{"compound": "CdSe0.125S0.875/Cd0.5Hg0.5S, strained to ZnSe0.5Te0.5 (001)", "method": "HSE06 with spin–orbit coupling", "ΔEc (Cd0.5Hg0.5S relative to CdSe0.125S0.875) [eV]": -0.568, "ΔEv (CdSe0.125S0.875 relative to Cd0.5Hg0.5S) [eV]": -0.239, "computed Eg(CdS0.875Se0.125) [eV]": 1.964, "computed Eg(Hg0.5Cd0.5S) [eV]": 1.157}
{"compound": "β-Ga2O3 (010) contacted by CoGa", "method": "r2SCAN with HSE06 band edges", "remark": "this method failed its lab check", "Schottky barrier to the conduction band [eV]": 0.43, "Schottky barrier to the valence band [eV]": 3.76}
{"compound": "GeSb2Te4 (0001) (R-3m) with a Ta3N5 (001) (Cmcm) overlayer", "method": "r2SCAN+rVV10", "W_sep [J m⁻²]": 0.59, "d_min (film–substrate) [Å]": 2.97, "interface dipole potential [eV]": 0.43}
{"compound": "I4/mmm Ba3In2O6(001) on Fm-3m NdN(100)", "method": "r2SCAN+rVV10 with HSE06 band edges", "remark": "4f levels left out", "ΔEv (Ba3In2O6 relative to NdN) [eV]": -1.92, "ΔEc (Ba3In2O6 relative to NdN) [eV]": -0.30}
{"compound": "K2O (111) (Fm-3m) with a TmOI (001) (P4/nmm) overlayer", "method": "r2SCAN+rVV10", "W_sep [J m⁻²]": 0.20, "d_min (film–substrate) [Å]": 3.71, "interface dipole potential [eV]": 0.67}
{"compound": "GaSb (110) (F-43m)/ZnSnSb2 (110) (I-42d) interface", "method": "HSE06", "remark": "not checked against measurements", "ΔEv (GaSb relative to ZnSnSb2) [eV]": -0.08, "ΔEc (GaSb relative to ZnSnSb2) [eV]": 0.21}
{"compound": "YSe (100) (Fm-3m) with a CoSi2 (110) (Fm-3m) overlayer", "method": "r2SCAN+rVV10", "W_sep [J m⁻²]": 1.86, "d_min (film–substrate) [Å]": 2.67, "junction contact potential [eV]": 2.26}
{"compound": "4H-SiC channel with an a-Y0.8Ga0.2O1.5 dielectric", "method": "r2SCAN with hybrid band edges", "remark": "a learned potential made the glass", "ΔEv (4H-SiC relative to Y0.8Ga0.2O1.5) [eV]": 2.361}
{"compound": "substitutional P at the SiO2/Si(110) interface, Si site, graded interface model", "system": "1.59×10¹⁴ cm⁻²", "method": "r²SCAN", "remark": "a nearly equal site gives another shift; energies inside the oxide are probably several eV too high; an idealized interface; this method failed its lab check", "energy on the substitutional site in the interior of Si relative to the main interface site [eV]": 0.01, "relative energy when substituting for Si in the 5th Si atomic layer (main interface site = 0) [eV]": 0.02, "energy change on moving the impurity from the main interface site to a substitutional site in the second atomic layer of Si [eV]": 0.00, "relative energy E_rel on a lattice site in the 1st atomic plane of Si (main interface site taken as zero) [eV]": 1.13, "substitutional impurity energy on the silicon site in the bulk region of SiO2, referenced to the principal interface site [eV]": 4.83, "substitutional impurity energy on the oxygen site in the bulk region of SiO2, referenced to the principal interface site [eV]": 1.07}
{"compound": "RuAl (110)/rock salt-structured NaF (110)", "method": "r2SCAN+rVV10", "remark": "this method failed a lab check: a work of adhesion's change between two substrates", "W_sep [J m⁻²]": 0.56, "effective work of adhesion min(W_sep, 2γ_metal) [J m⁻²]": 0.56, "equilibrium wetting angle θeq [deg]": 142}
{"compound": "YF3 (010) (Pnma)/Ca4P2O (001) (I4/mmm) interface", "method": "r2SCAN+rVV10 with HSE06 band edges", "ΔEv (YF3 relative to Ca4P2O) [eV]": -6.50, "ΔEc (YF3 relative to Ca4P2O) [eV]": 1.78}
{"compound": "AgAuF4 (100) (I4/mcm) with a ScGe2 (010) (Cmcm) overlayer", "method": "r2SCAN+rVV10", "remark": "this method failed a lab check: work of separation", "W_sep [J m⁻²]": 4.54}
{"compound": "SrCl2 (111) (Fm-3m)/CdSe (10-10) (P63mc) interface", "method": "r2SCAN+rVV10 with HSE06 band edges", "ΔEv (SrCl2 relative to CdSe) [eV]": -2.33, "ΔEc (SrCl2 relative to CdSe) [eV]": 2.86}
{"compound": "Ag(001) on BeO(11−20) (wurtzite structure)", "method": "r2SCAN+rVV10 with HSE06 band edges", "Schottky barrier to the conduction band [eV]": 4.79}
{"compound": "As in place of Si at the interface of CoSi2(111) on Si(111), type B", "system": "1.95×10¹⁴ per cm²", "method": "HSE06", "remark": "an idealized interface; the same calculation in r2SCAN failed its lab check", "electron SBH [eV]": 0.40, "p-type SBH [eV]": 0.76}
{"compound": "Aea2 Si2CN4(100) on Fm-3m Ir(111)", "method": "r2SCAN+rVV10", "remark": "an idealized interface; this method failed its lab check", "static (relaxed-ion) inverse interfacial capacitance [m²/F]": -1.7, "relaxed-ion interfacial contribution to the equivalent oxide thickness [Å]": -0.6}
{"compound": "P-6m2 WN(0001) on Pnma Ni2Si(001)", "method": "r2SCAN+rVV10", "W_sep [J m⁻²]": 5.56, "d_min (film–substrate) [Å]": 2.43, "junction contact potential [eV]": 0.75}
{"compound": "HfSe3 (001) (P21/m) with a LaAlO3 (110) (Pm-3m) overlayer", "method": "r2SCAN+rVV10", "W_sep [J m⁻²]": 0.45, "d_min (film–substrate) [Å]": 3.30, "interface dipole potential [eV]": 0.39}
{"compound": "TiO2 (112) (I41/amd) with a Nd2O2S (01-11) (P-3m1) overlayer", "method": "r2SCAN+rVV10", "W_sep [J m⁻²]": 1.02, "d_min (film–substrate) [Å]": 1.79, "interface dipole potential [eV]": -1.35}
{"compound": "Rh (001)/Si-terminated X1 oxyorthosilicate-structured La2SiO5 (010)", "method": "r2SCAN+rVV10 with HSE06 band edges", "Schottky barrier to the conduction band [eV]": 2.84}
{"compound": "4H-SiC channel with an a-La0.9Hf0.1O1.13N0.28 dielectric", "method": "r²SCAN", "remark": "a learned potential made the glass", "insulator mass density ρ [g/cm3]": 6.199, "electronic contribution to the insulator's dielectric constant": 4.654}
{"compound": "arsenic replacing silicon at the interface between MoSi2(001) and Si(110)", "system": "1.59×10¹⁴ cm⁻²", "method": "r²SCAN", "remark": "a nearly equal site gives another shift; an idealized interface; this method failed its lab check", "ΔΦBn (doped − undoped) [eV]": -0.35}
{"compound": "GaS/phosphorene vdW heterojunction", "method": "r2SCAN+rVV10", "interlayer binding energy per unit area [meV/Å²]": 15.18, "d_interlayer [Å]": 3.511, "interface dipole energy [eV]": -0.059}
{"compound": "ZnGeP2 (110) (I-42d)/CuInS2 (110) (I-42d) interface", "method": "r2SCAN+rVV10 with dielectric-dependent hybrid r2SCAN band edges", "remark": "not checked against measurements", "ΔEv (ZnGeP2 relative to CuInS2) [eV]": 0.08, "ΔEc (ZnGeP2 relative to CuInS2) [eV]": 0.80}